First-principles data

Task: estimate the r²SCAN result for BaSr2AlO4F [I4/mcm, tetragonal].
Answer: computed VBM–CBM gap 5.18 eV

Q: What does r²SCAN give for the (100) surface plane of Fe2Co3Si [Cmmm, orthorhombic]?
A: The surface formation energy is 2.42 J/m2.

Task: estimate the Boltzmann equation in r2SCAN+U, with F's mass set to 1 result for WO2F [C2/c, monoclinic] (temperature: 300, grain: 50, mass of: F, mass: 1.0) (remark: without scattering by spins).
Answer: lattice thermal conductivity along the b axis at 300 K (BTE, r2SCAN+U) with the atomic mass of one element modified 20.03 W m-1 K-1, κ_L along c at 300 K (r2SCAN+U BTE, modified mass for one element) 20.68 W m-1 K-1 and κ_l,avg (grain size 50 nm, T = 300 K, BTE/r2SCAN+U, mass of one species changed) 13.82 W m-1 K-1

Q: What does r2SCAN+U give for RaCaCu2O4 [P4/mmm, tetragonal] (remark: without scattering by spins)?
A: The r2SCAN+U phonon thermal conductivity in the a direction at 300 K from Boltzmann transport theory is 6.17 W m-1 K-1, the κ_lat,b (300 K, BTE, r²SCAN+U) is 6.17 W m-1 K-1, the lattice thermal conductivity along the c axis at 300 K (BTE, r2SCAN+U) is 2.40 W m-1 K-1, the largest eigenvalue of κ_lat (r2SCAN+U, phonon BTE, T = 300 K) is 6.17 W m-1 K-1 and the average lattice thermal conductivity of the isotopically pure crystal at 300 K (BTE, r2SCAN+U) is 4.96 W m-1 K-1.

Q: What does r²SCAN give for the (001) surface plane of YNb2Al4 [I4/mmm, tetragonal]?
A: The surface formation energy is 1.94 J/m2.

Q: What does HSE give for BaAl2Sb2O7 [R32, rhombohedral]?
A: The computed smallest direct band-gap energy E_g,dir is 4.73 eV.

Task: estimate the r²SCAN result for Mo6FeNi3N2 [P21].
Answer: magnetic moment 0.22 Bohr magnetons per atom

Task: estimate the isotropic Eliashberg theory in r2SCAN result for Ni5Si3 [P63/mcm, hexagonal].
Answer: T_c from the isotropic Eliashberg equations using r2SCAN with any SOC correction applied 0.0 K

Q: What does PBEsol+DMFT at 600 K with no U on the anions give for åkermanite-type Ba2CoGe2O7?
A: The DMFT absorption onset (α = 5 μm⁻¹) in the insulating state is 4.2 eV, the DMFT-calculated linear absorption coefficient for 633 nm light is 0.0 per μm, the DMFT-calculated reflectivity R at λ = 633 nm is 10 %, the PM-state gap in the DMFT optical-response calculation is 2.4 eV and the α_sol (200 nm film, DMFT) is 2.4 %.

Q: What does r2SCAN+U give for chromium(III) fluoride (CrF3) [R-3c, rhombohedral]?
A: The D_calc is 3.86 g/cm^3.
In experiments on it, the density is 3.78 g/cm³.

Task: estimate the r2SCAN+U result for fresnoite-type Ba2VSi2O8.
Answer: maximum longitudinal piezoelectric strain coefficient 10.4 pC/N, piezoelectric coefficient e_33 along the direction of its maximum 0.82 C m⁻², maximum e31,f 0.54 C m⁻², hydrostatic piezoelectric coefficient d_h 6.1 pC/N, minimum principal converse piezoelectric coefficient d with the field along the polar axis -0.8 pC/N and max. piezoelectric shear coefficient d_shear 22.5 pC/N

Task: estimate the r²SCAN result for Pr2GeAs [Cmcm, orthorhombic].
Answer: formation energy from the elements -1.34 eV per atom